Simulation summary

Crystal	Symmetry	System	Method	Calculated band gap [eV]
Sn₃S₄Se₂	#156	+2.4% (0001) biaxial strain	HSE06@PBE	1.39